CTaZr (C2/m, monoclinic) by r2SCAN -> ħω_p (intraband, unscreened) 3.40 eV, minimum unscreened plasma energy over polarizations 3.03 eV, lowest plasmon energy 19.23 eV, solar absorptance αs (opaque) 50 %, luminous transmittance T_lum for a 10 nm thin film 27 %, width of the hyperbolic region 0.00 eV
EuSrTl2 (P4/mmm, tetragonal) by r2SCAN -> ħω_p (intraband, unscreened) 4.34 eV, minimum unscreened plasma energy over polarizations 3.89 eV, lowest plasmon energy 10.18 eV, localized surface plasmon resonance quality factor −ε1/ε2 at 633 nm 0.59, solar absorptance αs (opaque) 34 %, luminous transmittance T_lum for a 10 nm thin film 32 %
AgHf2Mo (P4/mmm, tetragonal) by r2SCAN -> ħω_p (intraband, unscreened) 4.82 eV, minimum unscreened plasma energy over polarizations 4.68 eV, lowest plasmon energy 13.79 eV, solar absorptance αs (opaque) 44 %, luminous transmittance T_lum for a 10 nm thin film 31 %, width of the hyperbolic region 0.00 eV
RhWZn (P4/nmm, tetragonal) by r2SCAN -> ħω_p (intraband, unscreened) 5.21 eV, minimum unscreened plasma energy over polarizations 4.26 eV, lowest plasmon energy 14.55 eV, solar absorptance αs (opaque) 38 %, luminous transmittance T_lum for a 10 nm thin film 12 %, width of the hyperbolic region 0.00 eV
Ag2RhY3 (P-3m1, trigonal) by r2SCAN -> ħω_p (intraband, unscreened) 5.08 eV, lowest plasmon energy 11.71 eV, localized surface plasmon resonance quality factor −ε1/ε2 at 633 nm 0.45, solar absorptance αs (opaque) 41 %, luminous transmittance T_lum for a 10 nm thin film 46 %, width of the hyperbolic region 0.00 eV
LaIr3Al2 (P6/mmm) by r2SCAN -> ħω_p (intraband, unscreened) 5.49 eV, minimum unscreened plasma energy over polarizations 3.41 eV, lowest plasmon energy 16.33 eV, localized surface plasmon resonance quality factor −ε1/ε2 at 633 nm 0.32, solar absorptance αs (opaque) 36 %, luminous transmittance T_lum for a 10 nm thin film 30 %
C4CoLa3 (C2/m, monoclinic) by r2SCAN -> ħω_p (intraband, unscreened) 2.07 eV, minimum unscreened plasma energy over polarizations 1.54 eV, lowest plasmon energy 12.30 eV, localized surface plasmon resonance quality factor −ε1/ε2 at 633 nm 0.09, solar absorptance αs (opaque) 49 %, luminous transmittance T_lum for a 10 nm thin film 36 %
cubic Laves phase Co2Zr by r2SCAN -> ħω_p (intraband, unscreened) 3.24 eV, lowest plasmon energy 16.22 eV, localized surface plasmon resonance quality factor −ε1/ε2 at 633 nm 0.07, solar absorptance αs (opaque) 38 %, luminous transmittance T_lum for a 10 nm thin film 15 %, mean interband ε″ (800–2500 nm) 50
IrZr4 (I4/m, tetragonal) by r2SCAN -> ħω_p (intraband, unscreened) 4.26 eV, minimum unscreened plasma energy over polarizations 3.75 eV, lowest plasmon energy 17.09 eV, localized surface plasmon resonance quality factor −ε1/ε2 at 633 nm 0.19, solar absorptance αs (opaque) 37 %, luminous transmittance T_lum for a 10 nm thin film 20 %
Ga3InZn (I4mm, tetragonal) by r2SCAN -> ħω_p (intraband, unscreened) 7.74 eV, minimum unscreened plasma energy over polarizations 5.95 eV, lowest plasmon energy 12.81 eV, localized surface plasmon resonance quality factor −ε1/ε2 at 633 nm 1.0, solar absorptance αs (opaque) 19 %, luminous transmittance T_lum for a 10 nm thin film 8 %
Nb2AsP (Imm2) by r2SCAN -> ħω_p (intraband, unscreened) 1.68 eV, minimum unscreened plasma energy over polarizations 0.95 eV, lowest plasmon energy 20.72 eV, solar absorptance αs (opaque) 49 %, luminous transmittance T_lum for a 10 nm thin film 22 %, width of the hyperbolic region 0.00 eV
CoSn3Sr (I4mm, tetragonal) by r2SCAN -> ħω_p (intraband, unscreened) 3.35 eV, minimum unscreened plasma energy over polarizations 3.09 eV, lowest plasmon energy 13.54 eV, localized surface plasmon resonance quality factor −ε1/ε2 at 633 nm 0.26, solar absorptance αs (opaque) 42 %, luminous transmittance T_lum for a 10 nm thin film 27 %
GeIn2SiSr (P3m1, trigonal) by r2SCAN -> ħω_p (intraband, unscreened) 1.66 eV, minimum unscreened plasma energy over polarizations 1.21 eV, lowest plasmon energy 12.55 eV, solar absorptance αs (opaque) 52 %, luminous transmittance T_lum for a 10 nm thin film 18 %, width of the hyperbolic region 0.00 eV
Au6BaGe3 (R3, rhombohedral) by r2SCAN -> ħω_p (intraband, unscreened) 3.53 eV, lowest plasmon energy 11.00 eV, localized surface plasmon resonance quality factor −ε1/ε2 at 633 nm 0.09, solar absorptance αs (opaque) 39 %, luminous transmittance T_lum for a 10 nm thin film 23 %, width of the hyperbolic region 0.00 eV
Zr2VAu (P4/mmm) by r2SCAN -> ħω_p (intraband, unscreened) 3.26 eV, minimum unscreened plasma energy over polarizations 3.06 eV, lowest plasmon energy 13.71 eV, solar absorptance αs (opaque) 45 %, luminous transmittance T_lum for a 10 nm thin film 24 %, width of the hyperbolic region 0.00 eV
La4Mg2Y (R-3m, rhombohedral) by r2SCAN -> ħω_p (intraband, unscreened) 2.67 eV, minimum unscreened plasma energy over polarizations 2.39 eV, lowest plasmon energy 10.30 eV, localized surface plasmon resonance quality factor −ε1/ε2 at 633 nm 0.58, solar absorptance αs (opaque) 34 %, luminous transmittance T_lum for a 10 nm thin film 24 %